{"compound": "Fr2Na3I5", "space_group": "C2/m, monoclinic", "system": "(010) surface, 7.4 Å thin film", "method": "HSE03", "electron affinity [eV]": 1.98}
{"compound": "AgPd4Sn", "space_group": "R3", "method": "PET-MAD-S 1.6 (machine-learned potential)", "formation energy [eV/atom]": -0.26}
{"compound": "CrMn2Ni", "space_group": "P4/mmm", "system": "(110) surface, 6.1 Å film", "method": "DFT (PBEsol)", "remark": "doubtful", "surface energy [J/m2]": 2.40}
{"compound": "SrMoF6", "space_group": "P312", "system": "Ba substituting for Sr, 1 in 6", "method": "DFT (r2SCAN)", "lattice constant a [Å]": 5.457, "lattice constant c [Å]": 5.360, "mean distance from the doped site to its 6 nearest neighbours [Å]": 2.600, "change in volume per atom [%]": 2.521}
{"compound": "HgB2SnO6", "space_group": "R-3", "method": "HSEsol", "mean electron effective mass [m_e]": 0.45}
{"compound": "Mg5Al9", "space_group": "R-3m, rhombohedral", "system": "neutral aluminum-on-magnesium antisite (16-fold site), 56 atoms per supercell", "method": "HISS", "density of states within about 0.4 eV of the Fermi level [states/eV per atom]": 0.344}
{"compound": "ordered HfSb0.25As0.25P0.5", "space_group": "P-6m2, hexagonal", "system": "(11-20) surface, 5.6 Å thin film", "method": "hybrid DFT (HSE06)", "calculated band gap [eV]": 0.00}
{"compound": "ordered Zr0.5Ti0.5Se1.5Te0.5", "space_group": "P3m1, trigonal", "system": "hafnium-on-titanium substitution, substitution level 1/4", "method": "HSE12s", "remark": "doubtful", "density of states within about 0.4 eV of the Fermi level [states/eV per atom]": 0.143}